Computed values

According to r2SCAN, a Ga atom (bonded to 4 O; 3.84 Å from the defect) at an O vacancy holding two H (charge +2; as one H on metal and a hydroxyl; the missing O was bonded to 3 In and 1 Zn; nearest metals In at 1.8 Å, Zn at 2.0 Å, In at 2.4 Å, In at 2.6 Å and Ga at 3.5 Å) in InGaZnO4 with an amorphous structure (remark: such values missed their lab check; a learned potential made the glass; includes a lasting rearrangement of the glass; the sign means little, as η is near 1) has a quadrupole interaction constant C_Q of the ⁷¹Ga nucleus of 22.5 MHz and an asymmetry parameter of the nuclear quadrupole interaction of 0.99.